Compound  Symmetry  Method  Elastic constant C33 [GPa]  Elastic constant C44 [GPa]  Poisson's ratio (Hill average)
ZrTaSe$_2$  P6$_3$/mmc, No. 194  DFT (r2SCAN)  311.7  8.65  0.344